DFT results

Formula, Case, Method, Remark, Result
H in place of one Rh atom 4.0 Å below the Rh(110) surface, "H sits at the side of the vacancy, whose formation is included", BEEF-vdW on rescaled rev-vdW-DF2 geometries, the same calculation in rev-vdW-DF2 missed its lab check on pure metals, "defect formation energy of substitutional H at Rh site, referenced to gaseous ½ H2 and elemental solid Rh 1.65 eV; segregation energy E_seg with respect to the same type of site at a depth of 5.2 Å (negative if this site is favoured) -0.01 eV"
Ge in place of one Si atom 0.7 Å below the Si/Ti-terminated TiSi(210) surface, axes b < c < a, r2SCAN+rVV10 on rescaled rev-vdW-DF2 geometries, the same calculation in rev-vdW-DF2 missed its lab check on pure metals, "E_sub (Ge replacing Si, solid Ge and Si as references) 0.11 eV; segregation energy E_seg with respect to the same type of site at a depth of 5.0 Å (negative if this site is favoured) -0.24 eV"